Computed values

monoclinic hafnium(IV) oxide (P2_1/c), F_{O}-Ba_{Hf}, charge 0, spin 1/2, on the O site with 3 Hf at a mean 2.08 Å, about C1 symmetry, nucleus: Ba with 1 F at 2.40 Å and 7 O at 2.40 to 3.25 Å, part of the defect, 4.43 Å from the atom with the most spin; PBEsol on HSE06 geometries (remark: this charge is never the stable one; the isotropic part lacks core polarization); isotropic ¹³⁷Ba hyperfine coupling a: 75.8 MHz; axial ¹³⁷Ba hyperfine coupling b (A∥ = a + 2b): 33.0 MHz